Computed values

## Y3TaRu4 [P4/mmm]
r²SCAN results
C11: 283 GPa
C12: 86.9 GPa
C13: 87.0 GPa
C33: 250 GPa
C44: 53.1 GPa
C66: 52.6 GPa

## LaVSe3 [Pnma]
r²SCAN results
C44: 46.1 GPa
C55: 43.1 GPa
C66: 54.1 GPa

## lithium ammonium monofluorophosphate [P21/c]
r2SCAN+rVV10 results
C11: 91.2 GPa
C12: 38.3 GPa
C13: 36.9 GPa
C22: 71.1 GPa
C23: 30.7 GPa
C33: 60.4 GPa

## Y4FeAu [C2/c]
r²SCAN results
C44: 11.4 GPa
C55: 18.4 GPa
C66: 2.2 GPa
C15: 9.4 GPa
C25: 6.8 GPa
C35: -0.5 GPa